Q: What does DFT (r2SCAN) give for LaPt (space group Cmcm)?
A: The plasma energy (a) is 5.2 eV, the plasma energy (b) is 4.6 eV and the plasma energy (c) is 6.1 eV.

Q: What does DFT (r2SCAN) give for Zr5CSb3 (space group P63/mcm)?
A: The plasma energy (a) is 1.9 eV and the plasma energy (c) is 2.8 eV.

Task: estimate the PBEsol with spin–orbit coupling result for VWMo6 (space group P4/mmm).
Answer: plasma energy 6.7 eV, root mean square Fermi speed 0.71 ×10⁶ m/s, states of both spins at Fermi level 0.51 per eV per atom, electron phonon coupling lambda 0.31, transport electron phonon coupling 0.31 and phonon energy below which half of the transport coupling lies 26 meV

Task: estimate the DFT (r2SCAN) result for the niobium nitride Nb5N6 (space group P63/mcm).
Answer: plasma energy 2.8 eV, root mean square Fermi speed 0.28 ×10⁶ m/s, coupling weighted logarithmic mean phonon energy 26 meV, coupling weighted root mean square phonon energy 37 meV, lambda times mean square phonon energy 1600 meV² and phonon energy below which half of lambda lies 22 meV

Task: estimate the DFT (r2SCAN) result for the Sr-Ag compound SrAg5 (space group P6/mmm).
Answer: plasma energy (a) 5.5 eV and plasma energy (c) 8.2 eV

Task: estimate the DFT (r2SCAN) result for the Ir-Sn compound IrSn2 (space group Fm-3m).
Answer: plasma energy 6.0 eV, root mean square Fermi speed 0.85 ×10⁶ m/s, states of both spins at Fermi level 0.41 per eV per atom, electron phonon coupling lambda 0.48, transport electron phonon coupling 0.46 and phonon energy below which half of the transport coupling lies 13 meV

Task: estimate the DFT (r2SCAN) result for TbPdGa (space group Pnma).
Answer: plasma energy 3.8 eV, root mean square Fermi speed 0.45 ×10⁶ m/s, states of both spins at Fermi level 0.53 per eV per atom, electron phonon coupling lambda 0.57, transport electron phonon coupling 0.57 and phonon energy below which half of the transport coupling lies 9.6 meV

Task: estimate the DFT (r2SCAN) result for the Sr-Pd-Al compound Sr2Pd2Al (space group Fdd2).
Answer: plasma energy (a) 2.4 eV, plasma energy (b) 2.9 eV and plasma energy (c) 2.0 eV

Task: estimate the DFT-PBEsol result for the dysprosium ruthenium boride DyRu4B4 (space group I41/acd).
Answer: plasma energy 2.3 eV, root mean square Fermi speed 0.16 ×10⁶ m/s, states of both spins at Fermi level 0.87 per eV per atom, electron phonon coupling lambda 0.72, transport electron phonon coupling 0.74 and phonon energy below which half of the transport coupling lies 22 meV

Q: What does DFT (r2SCAN) give for the nickel palladium silicide NiPdSi (space group P-62m)?
A: The plasma energy (a) is 3.6 eV and the plasma energy (c) is 4.1 eV.

Q: What does DFT (r2SCAN) give for the nickel cadmium nitride Ni3CdN (space group Pm-3m)?
A: The plasma energy is 3.5 eV, the root mean square Fermi speed is 0.33 ×10⁶ m/s, the coupling weighted logarithmic mean phonon energy is 15 meV, the coupling weighted root mean square phonon energy is 24 meV, the lambda times mean square phonon energy is 450 meV² and the phonon energy below which half of lambda lies is 15 meV.

Q: What does PBEsol with spin–orbit coupling give for ordered W0.75Mo0.25 (space group Fm-3m)?
A: The plasma energy is 6.8 eV, the root mean square Fermi speed is 0.82 ×10⁶ m/s, the states of both spins at Fermi level is 0.41 per eV per atom, the electron phonon coupling lambda is 0.28, the transport electron phonon coupling is 0.27 and the phonon energy below which half of the transport coupling lies is 21 meV.

Q: What does DFT (r2SCAN) give for the lanthanum magnesium oxide La3MgO (space group Pm-3m)?
A: The plasma energy is 4.4 eV, the root mean square Fermi speed is 0.53 ×10⁶ m/s, the states of both spins at Fermi level is 0.71 per eV per atom, the electron phonon coupling lambda is 0.44, the transport electron phonon coupling is 0.43 and the phonon energy below which half of the transport coupling lies is 10 meV.

Task: estimate the DFT-PBEsol result for the Eu-Pb compound EuPb3 (space group Pm-3m).
Answer: plasma energy (carriers by spin, each) 2.6 eV, states at Fermi level (carriers by spin, each) 0.18 per eV per atom, electron phonon coupling lambda (carriers by spin, each) 0.22 and transport electron phonon coupling (carriers by spin, each) 0.23

Q: What does PBEsol with spin–orbit coupling give for the yttrium palladium gold silicide YPdAuSi2 (space group I-4m2)?
A: The plasma energy (a) is 4.9 eV and the plasma energy (c) is 6.2 eV.

Q: What does PBEsol with spin–orbit coupling give for the rhodium tin boride Rh6Sn5B2 (space group P-62m)?
A: The plasma energy (a) is 3.2 eV and the plasma energy (c) is 3.4 eV.